First-principles data

We ran LAK on r2SCAN geometries on an O atom (bonded to 2 In and 1 Ga; 3.17 Å from the defect) at interstitial H (charge -1; as H on metal; nearest metals In at 1.9 Å, In at 2.0 Å, In at 3.2 Å, In at 3.4 Å and In at 3.5 Å) in amorphous In-Ga-O with In:Ga = 3:1 (remark: such values missed their lab check; a learned potential made the glass; usually not the lowest form at this charge) and found that its electric quadrupole coupling constant C_Q of the O-17 nucleus is 4.56 MHz.
When an O atom (bonded to 1 In, 1 Ga and 1 Zn at 1.79 to 2.16 Å) in low-density amorphous InGaZnO4 (5.53 g/cm³) (defect-free, quenched sample 6) is calculated with HSE06 on r2SCAN geometries (remark: such values missed their lab check; a learned potential made the glass), the electric quadrupole coupling constant C_Q of the O-17 nucleus is -5.52 MHz.
When an O atom (bonded to 4 In; 3.25 Å from the defect) at interstitial H (charge -1; as a hydroxyl; nearest metals Ga at 2.3 Å, In at 2.7 Å, Ga at 2.9 Å, In at 2.9 Å and Ga at 2.9 Å) in non-crystalline In–Ga–Zn oxide with [In]:[Ga]:[Zn] = 2:2:1 is calculated with r²SCAN (remark: such values missed their lab check; a learned potential made the glass; metals trap two of the electrons, and in HSE06 such forms are almost never as stable as charge +1), the electric quadrupole coupling constant C_Q of the O-17 nucleus is 3.44 MHz and the EFG asymmetry parameter η is 0.15.
We ran HSE06 on r2SCAN geometries on an O atom (bonded to 2 In and 1 Zn; 2.67 Å from the defect) at an O vacancy (charge +2; the missing O was bonded to 4 In; nearest metals In at 2.3 Å, In at 2.3 Å, In at 2.6 Å, In at 2.6 Å and In at 3.3 Å) in non-crystalline In–Ga–Zn oxide with [In]:[Ga]:[Zn] = 4:2:3 (remark: such values missed their lab check; a learned potential made the glass) and found that its electric quadrupole coupling constant C_Q of the O-17 nucleus is 5.53 MHz.
When an O atom (neighbours Ga at 1.87 Å (which has 5 O), Zn at 1.97 Å (4 O), In at 2.07 Å (6 O), Zn at 2.32 Å (4 O); 3.83 Å from the defect) at interstitial H (charge -1; as H on metal; nearest metals Zn at 1.7 Å, Zn at 1.7 Å, In at 3.0 Å, In at 3.2 Å and Ga at 3.3 Å) in amorphous In-Ga-Zn oxide (In:Ga:Zn = 3:1:2) is calculated with LAK on r2SCAN geometries (remark: such values missed their lab check; a learned potential made the glass; the structure isn't a minimum in HSE06; usually not the lowest form at this charge; includes a lasting rearrangement of the glass), the electric quadrupole coupling constant C_Q of the O-17 nucleus is -2.93 MHz and the EFG asymmetry parameter η is 0.55.
We ran r²SCAN on an O atom (bonded to 1 In and 2 Ga; 2.91 Å from the defect) at interstitial H (charge -1; as a hydroxyl; nearest metals In at 2.8 Å, In at 2.8 Å, In at 2.9 Å, In at 3.0 Å and In at 3.1 Å) in non-crystalline In–Ga–Zn oxide with [In]:[Ga]:[Zn] = 2:1:1 (remark: such values missed their lab check; a learned potential made the glass; it may ionize in a larger cell; metals trap two of the electrons, and in HSE06 such forms are almost never as stable as charge +1; includes a lasting rearrangement of the glass) and found that its electric quadrupole coupling constant C_Q of the O-17 nucleus is 4.92 MHz and its EFG asymmetry parameter η is 0.40.
We ran r²SCAN on an O atom (bonded to 3 Ga; 3.66 Å from the defect) at interstitial H (charge -1; as a hydroxyl; nearest metals Ga at 2.5 Å, Zn at 2.5 Å, Ga at 2.6 Å, In at 3.0 Å and Zn at 3.4 Å) in non-crystalline In–Ga–Zn oxide with [In]:[Ga]:[Zn] = 1:3:2 (remark: such values missed their lab check; a learned potential made the glass; metals trap two of the electrons, and in HSE06 such forms are almost never as stable as charge +1) and found that its electric quadrupole coupling constant C_Q of the O-17 nucleus is 5.35 MHz and its EFG asymmetry parameter η is 0.53.
When an O atom (bonded to 1 In and 2 Ga at 1.84 to 2.27 Å) in non-crystalline In–Ga–Zn oxide with [In]:[Ga]:[Zn] = 1:2:1 (defect-free, quenched sample 3) is calculated with LAK on r2SCAN geometries (remark: such values missed their lab check; a learned potential made the glass), the electric quadrupole coupling constant C_Q of the O-17 nucleus is 4.06 MHz.
We ran HSE06 on r2SCAN geometries on an O atom (bonded to 4 In; 3.14 Å from the defect) at an O vacancy holding two H (charge +2; as one H on metal and a hydroxyl; the missing O was bonded to 3 In; nearest metals In at 1.8 Å, In at 2.5 Å, In at 2.7 Å, Zn at 3.3 Å and In at 3.5 Å) in non-crystalline In–Ga–Zn oxide with [In]:[Ga]:[Zn] = 3:1:1 (remark: such values missed their lab check; a learned potential made the glass) and found that its electric quadrupole coupling constant C_Q of the O-17 nucleus is 0.86 MHz.